* HfTi3P2 (I4mm), (100) surface, 5.4 Å film: SCAN+rVV10 (remark: doubtful: it includes the strain energy of another functional's geometry) γ_surf 2.28 J m-2
* GeSi8C (R3m), (11-20)-oriented surface, 3.7 Å film: hybrid DFT (HSE06) (remark: doubtful: it includes the strain energy of another functional's geometry) γ_surf 0.88 J m-2
* scheelite-type europium(II) molybdate, (001)-oriented surface, 8.6 Å film: PET-OMat-S (machine-learned potential) γ_surf 0.33 J m-2
* BaAu2Sn2 (P4/nmm), (100)-oriented surface, 4.8 Å film: PET-OMat-S (machine-learned potential) γ_surf 0.51 J m-2
* LuAg4 (I4/m), (110) surface, 9.4 Å film: DFT-PBEsol γ_surf 1.38 J m-2
* RuCu5 (C2/m), (100)-oriented surface, 7.7 Å film: r²SCAN+SOC (remark: doubtful: it includes the strain energy of another functional's geometry) γ_surf 1.80 J m-2
* In (indium) (P4132), (001)-oriented surface, 4.0 Å film: DFT (r2SCAN) γ_surf 0.42 J m-2; vs experiment: In (I4/mmm): mean surface energy = 0.63 J/m² (generally measured just below the melting point)
* CaRh2GaSi (P4/nmm), (100) surface, 4.1 Å film: HISS (remark: doubtful: it includes the strain energy of another functional's geometry) γ_surf 1.42 J m-2
* PtCu3 (I4/mmm), (100)-oriented surface, 5.6 Å film: DFT-PBEsol γ_surf 1.98 J m-2
* Pt3Cu4 (I4/mmm), (100)-oriented surface, 6.8 Å film: MEAM (force field) γ_surf 1.70 J m-2
* Ti4AgAl5 (P4/mmm), (110)-oriented surface, 4.0 Å film: EAM (force field) γ_surf 1.14 J m-2
* NbRu2RhAl2 (P4mm), (110)-oriented surface, 8.6 Å film: r²SCAN+SOC (remark: doubtful: it includes the strain energy of another functional's geometry) γ_surf 2.19 J m-2
* ordered In0.25Al0.75As (P3m1), (11-20)-oriented surface, 10.2 Å film: hybrid DFT (HSE06) γ_surf 0.61 J m-2
* Sc6S5 (C2/m), (110) surface, 5.2 Å film: hybrid DFT (HSE06) (remark: doubtful: it includes the strain energy of another functional's geometry) γ_surf 1.14 J m-2
* Ge3C (R-3m), (11-20) surface, 9.1 Å film: MACE-MPA-0 (machine-learned potential) γ_surf 0.39 J m-2
* CuZrP2 (P4/nmm), (100)-oriented surface, 7.1 Å film: MS-B86bl (remark: doubtful: it includes the strain energy of another functional's geometry) γ_surf 1.32 J m-2
* CaPtGeSi2 (I4mm), (100)-oriented surface, 8.5 Å film: DFT (LDA) (remark: doubtful: it includes the strain energy of another functional's geometry) γ_surf 1.08 J m-2
* PdCuIn4 (I422), (100)-oriented surface, 9.9 Å film: r²SCAN+SOC (remark: doubtful: it includes the strain energy of another functional's geometry) γ_surf 0.77 J m-2
* Pd2AgSn (Fm-3m), (110)-oriented surface, 6.8 Å film: MACE-MPA-0 (machine-learned potential) γ_surf 0.80 J m-2
* ScInSe2 (R3m), (11-20) surface, 9.6 Å film: DFT (LDA) (remark: doubtful: it includes the strain energy of another functional's geometry) γ_surf 0.61 J m-2
* Au5Ag2 (C2/c), (001)-oriented surface, 14.9 Å film: hybrid DFT (HSE06) (remark: doubtful: it includes the strain energy of another functional's geometry) γ_surf 0.95 J m-2
* In2AlN2P (Imm2), (010)-oriented surface, 5.0 Å film: hybrid DFT (HSE06) (remark: doubtful: it includes the strain energy of another functional's geometry) γ_surf 0.29 J m-2
* BaZn2 (Imma), (110) surface, 4.2 Å film: PET-MAD-S 1.6 (machine-learned potential) γ_surf 0.55 J m-2
* Sr2Ca (I4/mmm), (110)-oriented surface, 14.5 Å film: HSE12 (remark: doubtful: it includes the strain energy of another functional's geometry) γ_surf 0.36 J m-2
* ZrNbGa (P4/nmm), (100)-oriented surface, 7.6 Å film: DFT (r2SCAN) γ_surf 2.20 J m-2
* HfZrAsP (P-6m2), (11-20)-oriented surface, 5.5 Å film: DFT-PBEsol γ_surf 1.88 J m-2
* MgIrRhAl (F-43m), (110)-oriented surface, 6.4 Å film: HSE12s (remark: doubtful: it includes the strain energy of another functional's geometry) γ_surf 2.21 J m-2
* Fe5Si (P-3m1), (10-10)-oriented surface, 6.8 Å film: DFT-PBEsol γ_surf 3.02 J m-2
* Rb2AcOsO6 (Fm-3m), (110)-oriented surface, 12.3 Å film: rMS-RPBEl (remark: doubtful: it includes the strain energy of another functional's geometry) γ_surf 0.62 J m-2
* Hf5In (P-62m), (10-10)-oriented surface, 9.4 Å film: BEEF-vdW (remark: doubtful: it includes the strain energy of another functional's geometry) γ_surf 2.19 J m-2
* TiNbAl6 (C2/m), (010) surface, 5.7 Å film: DFT (r2SCAN) γ_surf 2.08 J m-2
* NbSi2C3 (Imm2), (010) surface, 9.7 Å film: DFT-PBEsol γ_surf 1.91 J m-2